alpha-cristobalite SiO$_2$ (101) surface carrying 4.9 × 10¹⁴ single silanols/cm², band of the bend of OH bonded to Si (mixed with the Si-O stretch of OH bonded to Si; motion of the slab's own bonds; 4 modes per cell) at the reacting site after the step O-H* + SiMe3Cl → O-SiMe2Cl* + CH4, 1.6 nm² surface cell
functional: rev-vdW-DF2
remark: such values missed their lab check in r2SCAN+rVV10; the product may have lower forms
harmonic wavenumber (intensity-weighted mean): 869 cm-1